Computed values

* Hf$_{2}$PtS$_{3}$Se$_{3}$ (P3m1): r²SCAN+rVV10 V/N 22.4 Å³/atom